formula, space group, case, functional, remark, result, measured
IrMn₃Sc₂, No. 12, "(001) slab, slab: large", RPBE, -, RPBE ΔE_ads(*H) -0.75 eV; RPBE ΔE_ads(*N) -1.36 eV; ΔE_H* − ΔE_N* (RPBE) 0.61 eV, -
B₂MoV, No. 38, -, r²SCAN, -, theoretical VBM–CBM gap 0.0 eV, -
As₃₂Be₁₆RhSn₁₅, No. 3, -, r²SCAN, -, ΔE_f -0.2 eV per atom, -
GeHf₃O₈, No. 121, -, "r2SCAN, of the electrons alone, at long wavelengths", -, double refraction 0.078; real part of the refractive index 2.126, -
monoclinic Dy₂O₃, No. 12, silver interstitial, r²SCAN, 4f moments left out, total magnetic moment of the cell with one extra Ag atom relative to the pristine cell 0.00 Bohr magnetons, -
Be₂CaN₂, No. 140, -, r²SCAN, -, compression modulus 121 GPa, -
Hf₃N₂Ti, No. 6, -, r²SCAN, -, mean atomic volume 15 Å³/atom, -
C15 Fe₂Sc, -, "element: Fe, temperature: 1200, vacancies: 2", "PET-OMat, by classical dynamics", -, "log10 of the Fe tracer diffusion coefficient (or its upper bound) at 1200 K with 2% Fe vacancies, from MD with a universal interatomic potential -8.26 cm²/s; activation energy of iron self-diffusion with 2% vacancies on the iron sublattice from molecular dynamics with a universal machine-learning interatomic potential 0.81 eV", -
Ca₂O₈Pt₃, No. 166, (0001) slab, r2SCAN+rVV10, -, semi-local DFT electron affinity (EA) 1.68 eV; semilocal IP 3.10 eV, -
CdO₈Tc₂, No. 164, -, rev-vdW-DF2, -, ΔE_f -1.5 eV per atom, -
cation-ordered orthorhombic N₂TiZn, -, -, r2SCAN+rVV10, -, shear modulus 60 GPa; elastic modulus 161 GPa, -
CaN₂Zr, No. 166, (10-14) slab, r²SCAN, -, semi-local DFT electron affinity (EA) 2.64 eV; semilocal IP 3.47 eV, -
GeNiSb, No. 61, (010) slab, r²SCAN, -, r2SCAN-calculated energy of nondissociative adsorption of H₂O -0.21 eV, -
Ni25Si9, P-3, -, r²SCAN, -, mean energy for a set of vacant lattice sites 0.62 eV, -
FeLa₂O₅, No. 14, (10-2) slab, the study of adsorption in HSE06 (starting from r2SCAN's structures), -, energy of adsorption of OH from the Heyd–Scuseria–Ernzerhof (HSE06) functional 1.69 eV, -
YAg16Ga8Al7Te32, I-4, -, r2SCAN+rVV10, -, net magnetic moment μ 0.0 μB/atom, -
CoNiSi4, P4/mmm, interstitial Zn, r²SCAN, -, binding energy (BE) of one additional Zn atom -2.88 eV; voltage on addition of one Zn atom -1.44 V; relaxation volume of one Zn interstitial 10.1 Å^3; total magnetic moment of the cell with one extra Zn atom relative to the pristine cell 0.00 Bohr magnetons, -
Mo₂O₈Zr, No. 15, -, r²SCAN, -, electron self-trapping energy 0.58 eV; electron polaron level below the CBM 1.53 eV, -
Sc₄Sn₃, No. 220, -, r2SCAN+rVV10, -, elongation of the equilibrium crystal shape 1; degree of flatness of the equilibrium particle shape 1; percentage area of the main crystallographic form in the equilibrium habit 59 %; mean surface energy of the equilibrium morphology 1.41 J/m^2; formation energy of a 5-nanometer particle -0.499 eV per atom; sphericity of the Wulff shape 0.98, -
Ag₂Mo₂O₇, No. 2, neutral oxygen vacancy, r²SCAN, -, change in net magnetic moment per vacancy 0.00 Bohr magnetons, -
Ga₇Mn₉, No. 99, (101) slab, r²SCAN, "on the Mn5Ga3 side of (101), next to Mn", r2SCAN E_act for H₂O_ads dissociation 0.85 eV; r2SCAN E_act for surface dissociation of H₂O (gas-phase initial state) 0.33 eV; DFT-r2SCAN energy of side-by-side H₂O dissociation products -1.73 eV; r2SCAN transition-state energy for H₂O dissociation 0.335 eV, -
WN2, P6422, -, r²SCAN, -, crystal density 5.65 g cm⁻³; decomposition energy ΔE_d (compound minus competing phases) 173 meV atom⁻¹; cohesive energy 6.15 eV per atom, WN2 (phase not stated): density = 7.7 g/cm³ (298 K)
davemaoite (CaO₃Si), No. 221, -, DD-r2SCANH, -, energy by which the lowest direct gap exceeds the band gap with the DD-r2SCANH functional 1.09 eV, -
Cr₂O₇Rb₂, No. 2, -, r²SCAN, -, compression modulus 15 GPa, -
Ag₁₆Al₁₅S₂₄SbSe₈, No. 1, -, HSE06, -, mean atomic volume 22 Å³/atom, -
AgLaO₂, No. 166, -, HSE06, -, theoretical smallest valence-to-conduction band separation at the same k-point 4.28 eV, -
Ge₃Se₂Te, No. 8, -, r2SCAN+D4, -, ΔE_f -0.1 eV per atom, -
Ga₂MgN₄Sn, No. 7, -, r2SCAN+rVV10, -, theoretical smallest valence-to-conduction band separation at the same k-point 1.78 eV, -
LaMg₂Ni₉, No. 166, -, r²SCAN, -, mean energy for a set of vacant lattice sites 0.95 eV, -
CaHIS, No. 186, -, r2SCAN+rVV10, -, ΔE_f -1.4 eV per atom, -
PtSiTi, No. 62, (210) slab, r²SCAN, -, r²SCAN adsorption energy of F -1.745 eV, -
Y2Zn16In, R3m, (0001) surface, r²SCAN, -, γ_surf 1.1 J/m^2, -